Cs3IrH6 in Fm-3m by DFT (PBEsol) → Poisson's ratio (Hill average) 0.270, longitudinal speed of sound in a polycrystal 2.729 km/s, transverse speed of sound in a polycrystal 1.532 km/s, elastic Debye temperature 193.7 K
Ca2RhF8 in C2/m, (001) surface, 4.2 Å film by hybrid DFT (HSE06) → electron affinity 7.22 eV
ScFeAl2 in P4/mmm, (110)-oriented surface, 8.3-Å-thick slab by DFT (PBEsol) → work function 3.94 eV
CoGaSn in F-43m, Cu substituting for Ga, 1 in 8 by PET-OMat-S (machine-learned potential) → substitution energy 0.63 eV
Nb2Co3Ge in P63/mmc by DFT (LDA) (remark: doubtful: it includes the strain energy of another functional's geometry) → energy of formation -0.40 eV/atom
LiMgPtSb in F-43m, neutral antisite platinum on the antimony sublattice, relative to the pure elements, supercell of 32 atoms by vdW-DF3-opt1 → defect formation energy -0.41 eV
IrCo5Ni in I4mm, In substituting for Ir, 1 in 5 by MACE-MPA-0 (machine-learned potential) → substitution energy 0.13 eV
CsCl-type VRu by r²SCAN+rVV10 (remark: doubtful: the cells may be in different spin or electronic states, so their differences needn't come from the stated change) → density of states within about 0.4 eV of the Fermi level 1.517 states/eV per atom
CaNi3Sb2 in C2/m by PET-OMat-S (machine-learned potential) → bulk modulus 74 GPa
K2MnGeF6 in R-3, (10-10)-oriented surface, 7.0-Å-thick slab by HSE12 → net moment 0.50 μB/atom
Mg3Zn3Ga2 in Cmcm, (110) surface, 7.7 Å film by DFT (PBEsol) → calculated band gap 0.00 eV
W2RuCuAl4 in Pmm2 by v2-sregTM → density of states within about 0.4 eV of the Fermi level 0.519 states/eV per atom
ScIn2AlN4 in R3m, (11-20)-oriented surface, 6.3-Å-thick slab by DFT (PBEsol) → surface energy 1.92 J/m2
RuRh2 in I4/mmm, (001) surface, 11.3 Å film by MS-PBEl → density of states within about 0.2 eV of the Fermi level 1.089 states/eV per atom
Pt3Se4Te2, 2D slab by hybrid DFT (HSE06) (remark: doubtful) → ionization energy 5.34 eV
FeAl5 in Pmma, (001)-oriented surface, 13.9-Å-thick slab by DFT (PBEsol) → work function 4.32 eV
HgZn4SSe4 in R3m, phosphorus atom occupying a selenium lattice site (site 1 of 4), 1 out of 12 by DFT (LDA) → calculated widest gap near the Fermi level 0.314 eV, calculated gap between filled and empty levels 0.000 eV
Sr2SnSb2 in P4/mbm, neutral Sn vacancy, 30-atom cell, from the pure elements by DFT (r2SCAN) (remark: doubtful) → defect formation energy -0.26 eV
Ti6Ni7Al16 in Fm-3m, neutral titanium vacancy, relative to the pure elements, supercell of 29 atoms by r²SCAN+rVV10 (remark: doubtful: it includes the strain energy of another functional's geometry) → defect formation energy 2.90 eV
Zr2CoGa3 in P63/mmc by DFT (PBEsol) → calculated band gap 0.00 eV
YGe in Pnma, (100)-oriented surface, 15.8-Å-thick slab by DFT (LDA) → work function 2.75 eV
PdTe5 in P2/m, (100)-oriented surface, 20.3-Å-thick slab by hybrid DFT (HSE06) → calculated band gap 0.00 eV
PdRuF6 in R-3 by r²SCAN+rVV10 → largest spin moment on one atom 1.386 μB
MoWSi6C8 in Amm2 by MACE-MPA-0 (machine-learned potential) → bulk modulus 181 GPa
Ag2ZrCl6 in R-3 by DFT (r2SCAN) (remark: doubtful) → mean electron mass 1.66 m_e
CaRh6Ge3Sb in P-6m2, silicon atom occupying a germanium lattice site, 1 out of 9 by r²SCAN+rVV10+SOC → density of states within about 0.4 eV of the Fermi level 0.376 states/eV per atom
Ni7Cu2 in P-31m, (11-20)-oriented surface, 4.3-Å-thick slab by DFT (LDA) → net moment 0.47 μB/atom
MoPtPd in Imm2, (110)-oriented surface, 11.2-Å-thick slab by PET-OMAD-S (machine-learned potential) → surface energy 2.09 J/m2
TiTa4Mo5 in P4/mmm by r²SCAN+D3(BJ)-ATM (remark: doubtful: it includes the strain energy of another functional's geometry) → energy of formation -0.15 eV/atom
CaYIr in F-43m, (110) surface, 16.6 Å film by N12-SX (remark: doubtful: it includes the strain energy of another functional's geometry) → surface energy 0.92 J/m2
Mo2Ru3Ni in P3m1 by PET-OMat-S (machine-learned potential) → energy of formation 0.09 eV/atom
Bi2O2Se in I4/mmm, chromium atom occupying a bismuth lattice site, 1 out of 10 by DFT (PBEsol) (remark: doubtful: the result may have an error that comes from the set-up or the analysis) → largest spin moment on one atom 2.437 μB